First-principles data

Crystal & Case & Method & Remark & Result \\
\hline
orthorhombic Ba2PdF6 (100) covered by tetragonal MgSiAs2 (101) & - & r2SCAN+rVV10 & - & interfacial work of separation 1.21 J m-2; shortest interatomic distance across the interface 1.70 Å; interface dipole 0.41 eV \\
Ge/GaAs0.375P0.4375Sb0.1875 on Ge(110) & - & HSE06 + spin-orbit coupling & - & valence band lineup (Ge measured from GaAs0.375P0.4375Sb0.1875) 0.515 eV; calculated bandgap of Ge 0.716 eV; calculated bandgap of GaAs0.375P0.4375Sb0.1875 1.474 eV \\
largely disordered Zn3W on ZrO2, interfacial oxygen 2 nm⁻² & - & r2SCAN & a learned potential made the glass & Φ_m of the separated electrode 4.732 eV; ideal work of separation with unrelaxed surfaces 2.298 J m-2 \\
amorphous Ga0.5Mg0.5O0.91N0.23 on 4H-SiC & - & dielectric-dependent PBE0 & a learned potential made the glass & calculated insulator bandgap E_g 3.802 eV \\
PbZrO3/SrSnO3 heterojunction, pseudomorphic on PrScO3(001) & - & a dielectric-dependent hybrid + spin-orbit coupling & this method failed a lab check: barrier for electrons & conduction band lineup (SrSnO3 measured from PbZrO3) -0.507 eV \\
GaSe on SnSe2 & - & r2SCAN+rVV10 & - & interlayer adhesion energy 12.30 meV Å⁻²; van der Waals gap 3.582 Å; interface dipole -0.047 eV \\
rutile CoF2 (101) covered by monoclinic MoO2 (10-1) & - & r2SCAN+rVV10 & - & shortest interatomic distance across the interface 1.93 Å; interface dipole -0.59 eV \\
tetragonal InGaSb2 (100) [zincblende (110)] covered by cubic RbAu (110) & - & r2SCAN+rVV10 & - & interfacial work of separation 0.62 J m-2; shortest interatomic distance across the interface 2.49 Å; interface dipole -2.27 eV \\
La0.8Hf0.2O1.37N0.15 on a 4H-SiC substrate & - & r2SCAN & a learned potential made the glass & insulator density 6.724 g/cc; optical dielectric constant of the insulator 4.479 \\
monolayer SnS on Mg(0001) & - & r2SCAN+rVV10 & - & work of separation without relaxation 0.539 J m-2; equilibrium interlayer distance d_eq 2.904 Å; WF of the contact 3.879 eV; vacuum-level shift ΔE_vac upon sheet adsorption -0.017 eV \\
trigonal HfSe2 (0001) covered by orthorhombic MoO3 (100) & - & r2SCAN+rVV10 & - & interfacial work of separation 0.18 J m-2; shortest interatomic distance across the interface 3.04 Å; interface dipole 0.77 eV \\
Si0.9Mg0.1O1.9 on a SiGe3 substrate & - & dielectric-dependent PBE0 & a learned potential made the glass; this method failed its lab check & calculated insulator bandgap E_g 8.870 eV \\
Ibam Ba2ZnSb2(010) on F-43m AlSb(110) & - & r2SCAN+rVV10 with HSE06 band edges & - & valence band lineup (Ba2ZnSb2 measured from AlSb) 0.17 eV; conduction band lineup (Ba2ZnSb2 measured from AlSb) -0.77 eV \\
Fm-3m TiC(100) on Fm-3m CaF2(110) & - & r2SCAN+rVV10 & - & shortest interatomic distance across the interface 2.08 Å; interface dipole 1.65 eV \\
Al0.6875Ga0.3125N/GaN on AlN(0001) & - & HSE06 + spin-orbit coupling & this method failed a lab check: barrier for holes & valence band lineup (Al0.6875Ga0.3125N measured from GaN) -0.608 eV \\
crystalline Hf3Mo on ZrO2, interfacial oxygen 7 nm⁻² & - & r2SCAN with HSE06 band edges & a learned potential made the glass; doubtful & Schottky barrier to the valence band 4.307 eV \\
ML ZrSe2/Zn (10-10) interface & - & r2SCAN+rVV10 with HSE06 band edges & this method failed a lab check: a barrier's change between two contacts, against spectra & Schottky barrier to the conduction band 0.264 eV; Schottky barrier to the valence band 0.778 eV \\
Ir (001)/Nb2C (01−11) interface & - & r2SCAN+rVV10 & this method failed its lab check & interfacial work of separation 5.23 J m-2; effective work of adhesion min(W_sep, 2γ_metal) 5.23 J m-2; θ_c 62 ° \\
Cr (110)/VN (110) interface & - & r2SCAN+rVV10 & - & interfacial work of separation 4.19 J m-2; effective work of adhesion min(W_sep, 2γ_metal) 4.19 J m-2; θ_c 70 °; interlayer distance at the interface 1.79 Å \\
hexagonal WSe2 (0001) covered by cubic MgSe (100) & - & r2SCAN+rVV10 & - & interfacial work of separation 0.30 J m-2; shortest interatomic distance across the interface 3.64 Å; interface dipole -0.13 eV \\
Tm contact on AlAs (001) & - & r2SCAN with HSE06 band edges & this method failed a lab check: a barrier's change between two contacts on one III–V crystal; this method failed a lab check: a barrier's change between two nitrides or other such compounds on Si or Ge; 4f levels left out & Schottky barrier to the conduction band 0.43 eV; Schottky barrier to the valence band 1.57 eV \\
TiNi contact on 6H-SiC (000-1) & - & r2SCAN with HSE06 band edges & this method failed its lab check & Schottky barrier to the conduction band 0.73 eV; Schottky barrier to the valence band 2.18 eV \\
perovskite SrBiO3 (011) covered by hexagonal InN (10-10) & - & r2SCAN+rVV10 & - & interfacial work of separation 1.26 J m-2; shortest interatomic distance across the interface 2.14 Å; interface dipole 1.59 eV \\
cubic C (110)/c-BN (110) interface & - & r2SCAN+rVV10 with dielectric-dependent hybrid r2SCAN band edges & this method missed its lab check & conduction band lineup (C measured from BN) 0.88 eV \\
bilayer with MoSTe on top of ZrS2 & - & r2SCAN+rVV10 with HSE06 band edges & unreliable, as it has next to no gap; this method failed a lab check: barrier for holes & valence band lineup (ZrS2 measured from MoSTe) -1.743 eV \\
Nb3Sb on 4H-SiC(000-1) & - & r2SCAN with HSE06 band edges & this method failed its lab check & Schottky barrier to the conduction band 1.72 eV; Schottky barrier to the valence band 1.41 eV \\
Pt3Sn(111) on CoSi(001) (FeSi structure) & - & r2SCAN+rVV10 & this method failed its lab check & interfacial work of separation 3.15 J m-2; effective work of adhesion min(W_sep, 2γ_metal) 3.15 J m-2; θ_c 32 ° \\
CuAl2 contact on Si (100) & - & r2SCAN with HSE06 band edges & this method failed its lab check & Schottky barrier to the conduction band 0.61 eV; Schottky barrier to the valence band 0.51 eV \\
substitutional Si on the Ge site at the NiGe(010)/Ge(001) interface & areal density 1.55 × 10¹⁴ cm⁻² & HSE06 & an idealized interface; the same calculation in r2SCAN failed its lab check & Schottky barrier height for electrons, φ_Bn 0.64 eV; valence-band Schottky barrier 0.11 eV \\
In(101) on LaInO3(100) (orthorhombic perovskite structure) & - & r2SCAN+rVV10 & this method failed a lab check: a work of adhesion's change between two substrates & interfacial work of separation 1.00 J m-2; effective work of adhesion min(W_sep, 2γ_metal) 1.00 J m-2; θ_c 21 ° \\
PdCu on β-Ga2O3(010) & - & r2SCAN with HSE06 band edges & this method failed its lab check & Schottky barrier to the conduction band 1.55 eV; Schottky barrier to the valence band 2.63 eV \\
tetragonal RbAlF4 (100)/trigonal HfS2 (0001) interface & - & r2SCAN+rVV10 with HSE06 band edges & - & valence band lineup (RbAlF4 measured from HfS2) -2.71 eV; conduction band lineup (RbAlF4 measured from HfS2) 5.10 eV \\